Simulation summary

orthorhombic intermetallic SrZn₄ (space group Cmcm, No. 63) by r2SCAN -> average energy of a set of vacancies 0.98 eV
tetragonal LaMg₂Si₂ (lanthanum magnesium silicide) (space group P4/mmm, No. 123) by r2SCAN -> average energy of a set of vacancies 1.49 eV
orthorhombic HfSi (hafnium silicide) (space group Cmcm, No. 63) by r2SCAN -> average energy of a set of vacancies 2.06 eV
NdBi (space group Fm-3m) by r²SCAN+rVV10 -> average energy of a set of vacancies 2.93 eV